formula, space group, system, functional, remark, result
Fe3GaAl2, P4/mmm, -3.6% biaxial strain in the (001) plane, PET-OMat-S (machine-learned potential), -, "energy relative to the unstrained cell 16.32 meV/atom; mean in-plane stress, positive in tension -5.518 GPa"
Ni₃Ru, I4/mmm, -, DFT-PBEsol, -, density of states within about 0.2 eV of the Fermi level 1.548 states/eV per atom; mean Fermi velocity 2.133 10⁵ m/s; shear modulus (Hill average) 117.7 GPa; Young's modulus (Hill average) 307.4 GPa; elastic constant C11 363.6 GPa; elastic constant C12 219.6 GPa
Ni₂Mo, Cmcm, -, DFT-PBEsol, -, energy of formation -0.1 eV per atom
open-framework elemental silicon (Si24), -, under +3.38% shear between [010] and [001], DFT (LDA), -, lowest optical phonon at the zone centre (negative if imaginary) 54.26 cm⁻¹
Na₆OTe₂, Fm3̄m, -, DFT-r2SCAN, without LO-TO splitting, top optical phonon 436 cm⁻¹
MgLiCsS₂, I4̄m2, -, DFT (LDA), -, mean electron mass 0.43 electron masses
PdTi₃, I4/mmm, -, DFT-PBEsol, -, "resistivity times mean free path, ρλ (along c) 17.08 10⁻¹⁶ Ω m²"
AlGa₂PSb₂, Imm2, -, DFT-HSE06, -, computed smallest direct gap 0.928 eV; hole mass (harmonic mean over directions) 0.154 m_e